DFT results

At the HSE06 level, an arsenic dopant on an aluminum site in alpha-AlF3 shows a distance from the As atom to its nearest neighbour, F (charge +2) of 1.73 Å, a displacement of the As atom from the lattice site (charge +2) of 0.00 Å, a distance from the As atom to its nearest neighbour, F (charge 0) of 1.99 Å, a displacement of the As atom from the lattice site (charge 0) of 0.01 Å, a distance from the As atom to its nearest neighbour, F (charge -1) of 2.04 Å and a displacement of the As atom from the lattice site (charge -1) of 0.01 Å.